{"formula": "HfGe2", "sg": "P6222", "case": "on the lattice of TaGe2", "xc": "r2SCAN meta-GGA", "softest optical mode frequency at q = 0 (negative if unstable) [cm⁻¹]": 90.80}
{"formula": "tetragonal MgZrZn", "sg": "P4/nmm, tetragonal", "xc": "HSE06 hybrid DFT", "density of states within about 0.2 eV of the Fermi energy [states/eV per atom]": 0.484}